| compound | system | functional | remark | minimum formation energy among the sites for charge +1 [eV] | formation energy at the most stable site in charge state -1 (hydride only at charge -1) [eV] |
|---|---|---|---|---|---|
| interstitial H in a-InGaZnO4 at a reduced density of 5.53 g/cm³ | number of atoms: 168, sample index: 6, Fermi level: CBM, reference: ½H2 | r²SCAN | a learned potential made the glass; not checked against measurements | -1.06 | 0.68 |